Calculated properties

r2SCAN meta-GGA gives FrSr2AtO6 in R3 an effective mass of electrons of 0.97 m0.
r2SCAN meta-GGA gives triclinic CaLiP3O9 in P-1, #2 an effective mass of electrons of 0.55 m0.
r2SCAN meta-GGA gives monoclinic Ir2Sr3O7 in P2/c, #13 an effective mass of electrons of 5.30 m0.
r²SCAN+U gives monoclinic Mo2Na5F13 in C2/m, #12 an effective mass of electrons of 12.00 m0.
r²SCAN+rVV10 predicts that rhombohedral Na2CsSbCl6 in R3, #146 has an effective mass of electrons of 2.70 m0.
r²SCAN+rVV10 gives HfSnS3 in P21/m an effective mass of electrons of 0.82 m0.
r²SCAN+rVV10 gives tetragonal NpCs2Se2Br2 in I4/mmm, #139 an effective mass of electrons of 9.60 m0.
r2SCAN meta-GGA predicts that GdYO2S in P3m1 has an effective mass of electrons of 0.93 m0.
r²SCAN+rVV10 gives orthorhombic TlICl4 in Fddd, #70 an effective mass of electrons of 0.80 m0.
r²SCAN+rVV10 predicts that orthorhombic Na2(NH3)3BC3N3 in Cmc21, #36 has an effective mass of electrons of 2.50 m0.
r2SCAN meta-GGA predicts that CsLu2CuS4 in Cmcm has an effective mass of electrons of 0.60 m0.
r2SCAN meta-GGA gives orthorhombic ordered Cs0.5Na0.5AcO2 in Cmcm, #63 an effective mass of electrons of 0.65 m0.